With B3LYP-D4/C-PCM, we obtain for Ga-As bond breaking by HCl(aq) in GaAs modeled as a GaCl$_{2}$(H$_{2}$O)-AsH$_{2}$ cluster (explicit solvation by 3 extra waters, 1 molar etchant in preassociated form, bond from metal to entering group formed first) (remark: this method missed its lab check; the metal has fewer neighbors than in many solids, so may react far more easily than its film; the metal may hold too few waters; ωB97M-V's barriers on metals are below measured ones) a Gibbs free energy increase at 25 °C between the two points that define the ωB97M-V barrier of 41.6 kJ mol⁻¹.
Calculations on the C$_{2}$H$_{5}$* + O* → CH$_{3}$CH* + OH* step on the (321) surface of Mo with r²SCAN+rVV10//rev-vdW-DF2 (remark: the same calculation in rev-vdW-DF2 missed its lab check) yield an activation barrier from reactants adsorbed at infinite separation of 1.39 eV.